First-principles data

crystal; symmetry; theory; result
CsCu2TcI8; C2/m; r2SCAN+U+rVV10; "I 5p PDOS per atom integrated over occupied states 5.3; I 5p-band center vs. VBM (occupied states) -2.42 eV"
Zn4Al5; I4/mmm; r²SCAN; "energy width ΔE of the hyperbolic window 0.00 eV; mean ε2 over 800–2500 nm (interband only, no Drude term) 25"
Rb3TlNp3S8; R-3m; r2SCAN+rVV10; conduction-band effective mass 19.00 m_0
BrF4·2HF; Pc; HSE; calculated smallest direct gap 2.68 eV
YCuAg; P2_1/c; r²SCAN; "average Bader charge of Y 1.65 e; average Bader charge of Cu -0.80 e; average Bader charge of Ag -0.85 e"
In8GaBi6; R-3; r2SCAN+rVV10; "average Bader charge of In 0.26 e; average Bader charge of Ga 0.15 e; average Bader charge of Bi -0.38 e"
PtS2Cl8; P2_1/c; r2SCAN+rVV10; "nearest-neighbour bond length d(S–Cl) 2.00 Å; nearest-neighbour bond length d(Pt–Cl) 2.33 Å"
PrMn7O12; C2/m; r2SCAN+U; "imaginary part of the interband dielectric function at 0.5 eV 20; imaginary part of the interband dielectric function at 0.75 eV 15; imaginary part of the interband dielectric function at 1 eV 11; imaginary part of the interband dielectric function at 1.25 eV 6.3; imaginary part of the interband dielectric function at 1.5 eV 3.5; imaginary part of the interband dielectric function at 2 eV 1.8"